Calculated properties

## α-AlF3(01-12) with a single AlF3 ad-unit, reaction Al* + 3 F* + 2 CO(g) → AlF3(CO)2(g) at the added Al atom (originally bonded to 5 F), surface area of 1.92 nm² per cell
HSE06-D3(BJ)//r²SCAN+rVV10 results
remark: not checked against measurements
energy of the overall reaction per atom removed: 2.12 eV